Simulation summary

Ge dangling-bond centre with two Ge and one Si neighbours near the interface of SiO2 and relaxed Si0.25Ge0.75(001), 0.5 Å into the Si0.25Ge0.75 from interface 2, total charge 0, reaction: Ge• + H2O → Ge-OH + H by RPBE + transition-state theory with a kT/h prefactor (remark: one path at one site in one model; the bonds that change differ from those named; the released atom ends up bonded, not free; may include a change elsewhere in the stack; not checked against measurements) → log10 of the zero-point-corrected reverse rate per second (at 125 °C) 5.5, log10 of the zero-point-corrected reverse rate per second (at 400 °C) 8.8
a Ga dangling bond (backed by three As) near the interface of HfO2 on GaAs(110), 1.0 Å into the GaAs from interface 2, the lower (110) face of GaAs against HfO2, total charge 0, reaction: Ga• + H2O → Ga-OH + H by HISS + transition-state theory with a kT/h prefactor (remark: one path at one site in one model; the dangling bond's spin starts on another atom; the released atom ends up bonded, not free; not checked against measurements) → log10 of the zero-point-corrected reverse rate per second (at 125 °C) -0.3, log10 of the zero-point-corrected reverse rate per second (at 400 °C) 5.3
threefold-coordinated Si with two O and one Si neighbours and an unpaired dangling bond, near the SiO2/Si(111) interface, 1.4 Å into the amorphous SiO2 from interface 1, total charge 0, reaction: Si• + HCl → Si-Cl + H by RPBE + transition-state theory with a kT/h prefactor (remark: one path at one site in one model; the released atom ends up bonded, not free; more than one step, with one saddle converged; not checked against measurements) → log10 of the zero-point-corrected reverse rate per second (at 125 °C) -2.0, log10 of the zero-point-corrected reverse rate per second (at 400 °C) 4.3
a regular As-As bond near the interface of Al2O3 on As-terminated GaAs(001), 1.5 Å into the GaAs from interface 2, the lower As-terminated (001) face of GaAs against Al2O3, total charge +1, reaction: among the atoms of As-H-As, a step that breaks As-H, As-As and O-Al and forms As-As, As-Al and O-H by r2SCAN + transition-state theory with a kT/h prefactor (remark: one path at one site in one model; a more direct path may be much lower; an end point may not be fully relaxed; more than one step, with one saddle converged; the products have a lower arrangement; not checked against measurements) → log10 of the zero-point-corrected reverse rate per second (at 125 °C) 9.8, log10 of the zero-point-corrected reverse rate per second (at 400 °C) 11.3
a regular Si-O bond near the interface of SiO2 on the polar faces of Al0.25Ga0.75N, 1.4 Å into the amorphous SiO2 from interface 2, the N face, (000-1), of Al0.25Ga0.75N against SiO2, total charge 0, reaction: Si-O + H2 → Si-H + H-O by HISS + transition-state theory with a kT/h prefactor (remark: one path at one site in one model; the bonds that change differ from those named; the products have a lower arrangement; not checked against measurements) → log10 of the zero-point-corrected reverse rate per second (at 125 °C) -2.3, log10 of the zero-point-corrected reverse rate per second (at 400 °C) 4.1
an O vacancy near the interface of Al2O3 on As-terminated In0.5Ga0.5As(001), 1.8 Å into the amorphous Al2O3 from interface 1, the upper As-terminated (001) face of In0.5Ga0.5As against Al2O3, total charge 0, reaction: the O vacancy + H2 → 2 H on its cations by HISS + transition-state theory with a kT/h prefactor (remark: one path at one site in one model; an end point may not be fully relaxed; not checked against measurements) → log10 of the zero-point-corrected reverse rate per second (at 125 °C) -10.8, log10 of the zero-point-corrected reverse rate per second (at 400 °C) -0.9
SiO2 on Si0.5Ge0.5(001) strained to Si, Si dangling bond (backed by two Si and one Ge, a centre of the Pb family) near the interface, 0.9 Å into the Si0.5Ge0.5 from interface 1, total charge 0, reaction: Si• + HCl → Si-Cl + H by HSE06 + transition-state theory with a kT/h prefactor (remark: one path at one site in one model; a route with other bond changes is lower; the released atom ends up bonded, not free; the products have a lower arrangement; not checked against measurements) → log10 of the zero-point-corrected reverse rate per second (at 125 °C) 2.3, log10 of the zero-point-corrected reverse rate per second (at 400 °C) 6.8
near-interface V_N, SiO2 on the polar faces of GaN, 5.9 Å into the GaN from interface 2, the N face, (000-1), of GaN against SiO2, total charge +1, reaction: the N vacancy + H2 → 2 H on its cations by HSE06 + transition-state theory with a kT/h prefactor (remark: one path at one site in one model; the H2 is bound to the site; not checked against measurements) → log10 of the zero-point-corrected reverse rate per second (at 125 °C) -10.6, log10 of the zero-point-corrected reverse rate per second (at 400 °C) -0.7